Simulation summary

formula & case & functional & remark & ΔE_coads, both molecules before reaction, negative if bound [eV] & reaction energy from isolated reactants to adsorbed products (before desorption) [eV] \\
\hline
α-cristobalite SiO2(101) at a hydroxyl coverage of 4.9 nm⁻² (one OH per silanol Si) & reaction O-H* + GeCl4 + NH3 → O-GeCl3* + NH3·HCl (first ligand exchange), cell area 1.63 nm² & RPBE//r2SCAN+rVV10 & not checked against measurements & -0.15 & -0.23 \\